Calculated properties

| compound | space group | system | functional | remark | result |
|---|---|---|---|---|---|
| HfWO4 | Cmmm | - | r2SCAN meta-GGA | - | lattice parameter a 6.764 Å; lattice parameter b 6.935 Å; cell length c 3.049 Å; crystallographic density Dx 9.900 g/cc; avg. NN distance rNN 2.031 Å; shortest interatomic contact 2.004 Å |
| orthorhombic FeCoSi | #62 | Al atom occupying a Si lattice site, substitution level 1/8 | HISS | doubtful: the cell isn't fully relaxed | N(E) within ~0.4 eV of EF 0.154 states/eV per atom; spin polarization near EF 21.96 %; total magnetization of the cell 33.87 Bohr magnetons; largest local magnetic moment (spin contribution) 3.243 Bohr magnetons |
| tetragonal NdTeCl | #129 | (001) facet, 8.0 Å slab | PBEsol+SOC | - | largest local magnetic moment (spin contribution) 2.992 Bohr magnetons; largest single-atom μ_orb (magnitude) 1.937 Bohr magnetons |
| ScNiGe | Pnma | (010) surface, 4.0 Å film | r2SCAN meta-GGA | - | avg. NN distance rNN 2.415 Å; geometric slab thickness excluding atomic radii 2.263 Å; shortest interatomic contact 2.365 Å |